paraelectric barium aluminum oxide, temperature: 1200 by PET-MAD corrected by r²SCAN, by heating in classical dynamics -> onset temperature of the first change in average crystal symmetry in MD heating runs using a DFT-corrected machine-learning potential 188 K